Calculations on Y₄AlSb₅ [I4/m, no. 87] with MACE-MPA-0 (machine-learned potential) yield an arithmetic mean of the Voigt and Reuss shear moduli of 25.27 GPa, an aggregate Young's modulus Y (VRH) of 64.65 GPa, a stiffness matrix element C11 of 95.59 GPa, a stiffness matrix element C12 of 31.07 GPa, a stiffness matrix element C13 of 15.74 GPa and a stiffness matrix element C33 of 123.3 GPa. With PET-OMat-S (machine-learned potential), we obtain for ZrIrCo [Imma, no. 74] an arithmetic mean of the Voigt and Reuss shear moduli of 92.32 GPa, an aggregate Young's modulus Y (VRH) of 240.8 GPa, a Voigt-Reuss-Hill Poisson ratio ν_VRH of 0.304, a speed of sound (longitudinal, polycrystalline) of 5.159 km s⁻¹, an aggregate shear-wave velocity V_S of 2.736 km s⁻¹ and a Θ_D (elastic) of 366.2 K.